compound & space group & theory & result \\
\hline
orthorhombic Ni$_{5}$Pt$_{6}$Sb & Immm & DFT-r2SCAN & saturation magnetization 0.39 T; spin polarization of the density of states at the Fermi level -55 % \\
VSe2 & P21/m & r²SCAN+rVV10 & saturation magnetization 0.20 T; spin polarization of the density of states at the Fermi level 70 % \\
triclinic C$_{26}$H$_{36}$NiO$_{4}$P$_{2}$ & P$\bar{1}$ & r²SCAN+rVV10 & saturation magnetization 0.037 T \\
Cs3CrSe4 & Aem2 & r²SCAN+rVV10 & saturation magnetization 0.039 T; spin polarization of the density of states at the Fermi level 100 % \\